1. YTaGa6 (space group I4mm): r2SCAN density of states within about 0.2 eV of the Fermi energy 0.296 states/eV per atom
2. CoCuSi2 (space group Pmn21), (100) surface, 5.1 Å film: PBE density of states within about 0.2 eV of the Fermi energy 0.468 states/eV per atom
3. Co3Ni2 (space group C2/m): r2SCAN density of states within about 0.2 eV of the Fermi energy 0.761 states/eV per atom, near-EF spin polarization -64.65 %, largest atomic spin magnetic moment 1.898 μ_B
4. CoPd (space group R-3m), (10-10) facet, d_slab = 3.8 Å: PBEsol density of states within about 0.2 eV of the Fermi energy 1.421 states/eV per atom, near-EF spin polarization -78.45 %, largest atomic spin magnetic moment 2.111 μ_B
5. FeCo2Si6 (space group P-3m1), (10-10) facet, d_slab = 9.8 Å: PBEsol (remark: doubtful) density of states within about 0.2 eV of the Fermi energy 0.648 states/eV per atom
6. PtNiAl2 (space group P21), (100) facet, d_slab = 4.7 Å: r2SCAN density of states within about 0.2 eV of the Fermi energy 0.435 states/eV per atom
7. trivanadium tetrasulfide (V3S4) (space group P63/m), (0001) facet, d_slab = 6.4 Å: PBEsol density of states within about 0.2 eV of the Fermi energy 0.764 states/eV per atom
8. ZrVC2 (space group R-3m), (11-20) surface, 4.7 Å film: r2SCAN density of states within about 0.2 eV of the Fermi energy 0.470 states/eV per atom